When ordered Y₃Al₀.₅Ga₀.₅Se₂ (C2/m, no. 12) (ε_biax = +1.5% in the (001) plane) is calculated with HSE06, the density of states within about 0.4 eV of the Fermi energy is 0.196 states/eV per atom, the E_strain is 3.814 meV per atom and the average in-plane stress (σxx + σyy)/2 (tensile > 0) is 1.622 GPa.
When HfTa₂Pt₂S₁₀ (C2/m, no. 12) is calculated with LDA, the density of states within about 0.4 eV of the Fermi energy is 0.301 states/eV per atom.
When ordered TiW₀.₅Mo₀.₅SSe₃ (Pmm2, no. 25) (ε_biax = -1% in the (010) plane) is calculated with vdW-DF-cx, the density of states within about 0.4 eV of the Fermi energy is 0.563 states/eV per atom.
We ran r2SCAN+SOC on CaY2Ag2Au (I4mm) and found that its density of states within about 0.4 eV of the Fermi energy is 0.610 states/eV per atom.
We ran WC on L10 MnNi (P4/mmm) and found that its density of states within about 0.4 eV of the Fermi energy is 1.019 states/eV per atom and its highest spin magnetic moment among all atomic sites is 3.110 Bohr magnetons.
When Gd2Co2SiGe5 (Amm2) is calculated with HISS, the density of states within about 0.4 eV of the Fermi energy is 0.223 states/eV per atom, the near-EF spin polarization is 0.18 %, the highest spin magnetic moment among all atomic sites is 7.096 Bohr magnetons and the mixing enthalpy with respect to I4mm GdCoSi₃ and I4mm GdCoGe₃ is 12.61 meV per atom.
We ran r2SCAN on CaAuAs (Amm2, no. 38) and found that its density of states within about 0.4 eV of the Fermi energy is 0.214 states/eV per atom.
We ran r2SCAN-L on Mo₂Si (I4/mcm, no. 140) and found that its density of states within about 0.4 eV of the Fermi energy is 0.750 states/eV per atom.
We ran LDA on InSb (Cmcm, no. 63) (ε_biax = +2.4% in the (010) plane) and found that its density of states within about 0.4 eV of the Fermi energy is 0.444 states/eV per atom.
When ordered PbGe₀.₅Si₀.₅ (I2₁2₁2₁, no. 24) is calculated with r2SCAN, the density of states within about 0.4 eV of the Fermi energy is 0.177 states/eV per atom.
We ran PBEsol on CaLa₃Cd₄Si₄ (C2/m, no. 12) and found that its density of states within about 0.4 eV of the Fermi energy is 0.566 states/eV per atom, its Hill-averaged shear modulus GH is 36.49 GPa, its Young's modulus (Voigt–Reuss–Hill average) is 92.02 GPa, its Γ-point frequency of the computational cell's topmost phonon branch is 315.9 cm^-1, its VRH Poisson's ratio is 0.261 and its longitudinal wave velocity of the polycrystalline aggregate is 4.361 km/s.
When Au₂SnBi₂ (P2₁/m, no. 11) is calculated with r2SCAN, the density of states within about 0.4 eV of the Fermi energy is 0.395 states/eV per atom.